Calculations on Pb on the Y site (Pb_Y) (site 2 of 3) in monoclinic Y₂O₃ [C2/m] (1 in 12) with r2SCAN+rVV10 yield a M_tot per cell of 1 μ_B and a largest single-site spin moment (m_max) of 0.181 μ_B.

With PBEsol+SOC, we obtain for Co on the vanadium site (Co_V) in dreyerite (VBiO₄) (1 in 6) (remark: doubtful: the moment doesn't fit the electron count, so bands are partly filled on this k-mesh) a M_tot per cell of 3.307 μ_B, a largest single-site spin moment (m_max) of 1.972 μ_B and a maximum absolute local orbital moment of 0.036 μ_B.

Calculations on Ag on the Zr site (Ag_Zr) in t-ZrO₂ (1 in 8) with DFT (r2SCAN) yield a M_tot per cell of 1 μ_B and a largest single-site spin moment (m_max) of 0.282 μ_B.

With mTASK, we obtain for a neutral vacant La site (Va_La) in LaKSiSe₄ [P2₁] (28-atom cell) a M_tot per cell of 1 μ_B and a largest single-site spin moment (m_max) of 0.204 μ_B.

With DFT-PBEsol, we obtain for As on the S site (As_S) in HgAuRbS₂ [P1̄] (1 in 12) (remark: doubtful: the moment doesn't fit the electron count, so bands are partly filled on this k-mesh) a M_tot per cell of 0.778 μ_B and a largest single-site spin moment (m_max) of 0.155 μ_B.

Calculations on In on the Tl site (In_Tl) in CrTl₂AgCl₆ [C2/m] (1 in 8) with r2SCAN+rVV10 yield a M_tot per cell of 12 μ_B and a largest single-site spin moment (m_max) of 2.825 μ_B.

With mBJ, we obtain for Fe on the Al site (Fe_Al) (site 1 of 2) in Al₂CaO₄ [P2₁/m] (1 in 8) a M_tot per cell of 3 μ_B and a largest single-site spin moment (m_max) of 2.736 μ_B.

With r2SCAN-L, we obtain for C on the O site (C_O) (site 3 of 3) in Ta₂O₅ [Pmmn] (5% C) a M_tot per cell of 0.000 μ_B and a largest single-site spin moment (m_max) of 0.025 μ_B.

With vdW-DF-C09, we obtain for Ir substituting for Ta in LaTaO4 [Cmc21] (1 in 4) a M_tot per cell of 2 μ_B and a largest single-site spin moment (m_max) of 0.990 μ_B.

Calculations on Te on the Cl site (Te_Cl) in WGdO₄Cl [C2/m] (1 in 4) with HLE17 yield a M_tot per cell of 27 μ_B and a largest single-site spin moment (m_max) of 6.643 μ_B.

Calculations on Hf on the Y site (Hf_Y) in double perovskite YBa₂SbO₆ (1 in 4) with AM05 (remark: doubtful) yield a M_tot per cell of 0.004 μ_B and a largest single-site spin moment (m_max) of 0.000 μ_B.

Calculations on Se on the Al site (Se_Al) in monoclinic NbAlO₄ (1 in 6) with mTASK yield a M_tot per cell of 0.999 μ_B and a largest single-site spin moment (m_max) of 0.406 μ_B.

With DFT (LDA), we obtain for Gd on the Hf site (Gd_Hf) in cotunnite HfO₂ [Pnma] (25% Gd) a M_tot per cell of 6 μ_B and a largest single-site spin moment (m_max) of 6.968 μ_B.

With TASK, we obtain for neutral antisite Al on the Mg sublattice (Al_Mg) in Al₂Mg₃Se₆ [R3] (33-atom cell) a M_tot per cell of 1.004 μ_B and a largest single-site spin moment (m_max) of 0.223 μ_B.

With rMGGAC, we obtain for Sn on the Bi site (Sn_Bi) in Bi₂SrS₄ [R3̄m] (1 in 8) a M_tot per cell of 1 μ_B and a largest single-site spin moment (m_max) of 0.386 μ_B.

Calculations on vanadium on the Ga site in TlSe-type GaInTe₂ (1 in 8) with r2SCAN+rVV10 yield a M_tot per cell of 1.926 μ_B and a largest single-site spin moment (m_max) of 2.068 μ_B.

With DFT (r2SCAN), we obtain for As on the O site (As_O) (site 4 of 5) in Bi₂Se₃O₁₀ [C2/c] (1 in 20) a M_tot per cell of 1 μ_B.

With DFT-PBEsol, we obtain for Li on the vanadium site (Li_V) in zircon-type VLuO₄ (1 in 6) (remark: doubtful) a M_tot per cell of 4 μ_B and a largest single-site spin moment (m_max) of 0.720 μ_B.

Calculations on a neutral vacant Se site (Va_Se) (site 3 of 3) in Pb₈S₅Se₃ [Pm] (32-atom cell) with DFT (r2SCAN) yield a M_tot per cell of 0.000 μ_B and a largest single-site spin moment (m_max) of 0.000 μ_B.

Calculations on a neutral vacant Y site (Va_Y) (site 3 of 3) in Y₃LaO₆ [R3] (70-atom cell) with DFT (r2SCAN) yield a M_tot per cell of 3 μ_B and a largest single-site spin moment (m_max) of 0.623 μ_B.

Calculations on Mo on the Mg site (Mo_Mg) in MgSiO₃ ilmenite (1 in 8) with DFT (r2SCAN) yield a M_tot per cell of 2 μ_B.

With DFT (LDA), we obtain for Ag on the Zn site (Ag_Zn) in ZnNaRbS₂ [C2/c] (1 in 6) a M_tot per cell of 0.998 μ_B and a largest single-site spin moment (m_max) of 0.199 μ_B.

Calculations on Si on the P site (Si_P) in CsPO₂H₂ [Pnma] (1 in 8) with r2SCAN+rVV10 yield a M_tot per cell of 1 μ_B and a largest single-site spin moment (m_max) of 0.239 μ_B.

With DFT-PBEsol, we obtain for a neutral vacant Ga site (Va_Ga) in a sheet of GaSe (36-atom cell) a M_tot per cell of 0.998 μ_B and a largest single-site spin moment (m_max) of 0.017 μ_B.